According to r²SCAN, Ga3CuLa2 in P-6m2 has a B0 of 70 GPa.

At the r2SCAN+rVV10 level, TcHg7Mg8Te16 in R3m shows a B0 of 41 GPa.